DFT results

DFT (r2SCAN) gives TaW6 in C2/m a distance from tungsten to the closest atom in its first coordination shell of 2.732 angstrom and a d_max from W to its first coordination shell of 2.781 angstrom. DFT (PBEsol) predicts that Pd3Ag3Sn2 in Pmm2 has an elastic Debye temperature θD of 228.2 K. Measurements on unstrained NiO (Fm-3m) find a band gap of 4.2 eV (probably from optical gap). vdW-DF-C09 predicts that nickel(II) oxide (NiO) in P4/mmm (constrained to the SnO lattice) has a theoretical band gap of 0.0 eV. Experimentally, MnAu (CsCl type, tetragonally distorted at room temperature, P4/mmm) has an ordered moment of 4.6 μB (for Mn, extrapolated to 0 K). DFT (PBE) predicts that beta-MnAu has an average DOS within approximately ±0.4 eV of the Fermi level of 0.595 states/eV per atom and a maximum site-projected spin moment of 3.881 Bohr magnetons. DFT (PBEsol) predicts that MnRuGa2 in P4/mmm has a cell volume per atom of 13 Å³ per atom. DFT (PBEsol) predicts that InHgO in P4/mmm has a min. optical phonon freq. at Γ (imag. as negative) of -118.0 cm⁻¹. PET-OMAD-S (machine-learned potential) predicts that Ga4N3P in P-43m (constrained to the Al4N3P lattice) (remark: without LO-TO splitting) has a highest phonon wavenumber at q = 0 (without LO–TO splitting) of 603 cm⁻¹. DFT-LDA predicts that CrS2 in R-3m (remark: doubtful) has a cell volume per atom of 16 Å³ per atom.